Simulation summary

At the HSE level, In₂Al₂N₃Sb (Pmm2) shows a ΔHf of -0.33 eV per atom.